Computed values

With HISS, we obtain for Y3IrAl3SnGe in P-6 (+1.5% uniaxial strain along [11-20], other dimensions held) a calculated E_gap of 0.00 eV.
Calculations on AgBaPTe4 in I-4 with DFT-r2SCAN yield an E_form of -0.48 eV atom⁻¹.
With DFT (LDA), we obtain for InZn2Y2 in P4/mbm (remark: doubtful: it includes the strain energy of another functional's geometry) an E_form of -0.48 eV atom⁻¹.
Calculations on Ru2CoNiSi4 in Cmmm (+1.5% biaxial strain in the (010) plane) with DFT-r2SCAN yield an a-axis length of 5.815 Å, a unit cell dimension b of 7.927 Å, a lattice parameter c of 4.102 Å, a density of 7.590 g cm⁻³, an average nearest-neighbor distance ⟨dNN⟩ of 2.449 Å and a minimum first-shell distance around Ni of 2.458 Å.
Calculations on Fe3GeTe2 in P63/mmc with r²SCAN+rVV10 yield an E_form of -0.08 eV atom⁻¹.
Calculations on Ru3Pt2Ag in Cm with DFT-r2SCAN yield an a-axis length of 14.36 Å, a unit cell dimension b of 2.724 Å, a lattice parameter c of 4.788 Å, a density of 15.06 g cm⁻³, an average nearest-neighbor distance ⟨dNN⟩ of 2.640 Å and a conventional unit cell angle β of 109.4 °.
Calculations on SnFeNd3 in Pm-3m with PET-OMat-S (machine-learned potential) yield a minimum optical phonon frequency ω_min at the Γ point (imaginary modes negative) of -82.84 cm^-1.
With DFT-r2SCAN, we obtain for WGeO4 in Pnna (+2% biaxial strain in the (001) plane, other dimensions held) a calculated direct band gap of 1.672 eV.
With SevenNet-l3i5 (machine-learned potential), we obtain for WTi3S4Se4 in R3m a Hill shear modulus of 14.98 GPa, an E_Hill of 39.91 GPa, an elastic modulus C11 of 60.65 GPa, an elastic modulus C12 of 27.46 GPa, an elastic modulus C13 of 27.88 GPa and an elastic modulus C33 of 69.63 GPa.
Calculations on Bi2FeF8 in C2/m (+1.5% (001) biaxial strain, out-of-plane dimension fixed) with DFT-HSE06 yield an average nearest-neighbor distance ⟨dNN⟩ of 2.114 Å, a minimum first-shell distance around Bi of 2.135 Å and a largest Bi–ligand distance in the first coordination shell of 2.892 Å.
Calculations on BaSrIn2 in R3m with MACE-MPA-0 (machine-learned potential) yield an incompressibility of 14 GPa.
Calculations on silicon disulfide in I4/mcm (in the SiSe2 lattice) with HSE06+D3 yield an effective mass of electrons of 0.80 m0.
Calculations on CaN6 in Fddd (biaxial ε∥ = -2.4%, (100) plane) with SCAN yield an effective mass of electrons of 0.82 m0.
Calculations on CoPd2AuIn2 in P-4m2 with DFT-HSE06 yield a calculated E_gap of 0.00 eV.
Calculations on CrBaS2 in P4/nmm (collinear uudd ordering) with PBEsol+SOC yield a largest local spin magnetic moment μ_spin of 3.183 μ_B, a magnitude of the largest atomic orbital magnetic moment of 0.009 μ_B and an energy relative to the ferromagnetically initialized state of 33.01 meV per Cr atom.
With SevenNet-0+D3(BJ) (machine-learned potential), we obtain for ordered GaTe0.25S0.75 in P1 a volume per atom of 23.6 Å^3/atom.